With HSE06, we obtain for an O-site vacancy (VO) in beta-gallium oxide (defect charge +1, S = 1/2, O position (3 × Ga, d_avg = 1.91 Å), ~Cs point symmetry) (remark: this charge is never the stable one) a net spin on all the Ga atoms of 0.64 electrons and a net spin on all the O atoms of 0.36 electrons.